First-principles data

1. WNi3In2 (space group P4/mmm): TPSS ΔEf 0.01 eV per atom
2. monoclinic K₂Ba₂GaBO₆ (space group Cm): DFT-HSE06 ΔEf -2.21 eV per atom
3. Hg2SiSe2S2 (space group P1): MACE-MPA-0 (machine-learned potential) ΔEf -0.32 eV per atom
4. cubic MgPdAgIn (space group F4̄3m): DFT-PBEsol ΔEf -0.43 eV per atom
5. monoclinic YCuTeS (space group Cm): BLYP ΔEf -1.18 eV per atom
6. Cd2Hg4Se3S3 (space group P1): MACE-MPA-0+D3(BJ) (machine-learned potential) ΔEf -0.34 eV per atom
7. monoclinic Ag₄S₅O (space group C2): DFT-r2SCAN (remark: doubtful) ΔEf 0.17 eV per atom
8. hexagonal zirconium mononitride (ZrN) (space group P6̄2m): TPSS (remark: doubtful: it includes the strain energy of another functional's geometry) ΔEf -1.52 eV per atom [lab value: ZrN (Fm-3m): formation enthalpy -87 kcal/mol (298 K)]
9. tetragonal BaVN₂ (space group P4/nmm): MS1 ΔEf -0.93 eV per atom
10. trigonal CGe₈Si₃ (space group P3m1): DFT (LDA) ΔEf 0.26 eV per atom
11. MoCrB2 (space group Amm2): RPA@r²SCAN ΔEf -0.47 eV per atom
12. monoclinic TiZrSnS₂Se₄ (space group Cm): BEEF-vdW ΔEf -0.95 eV per atom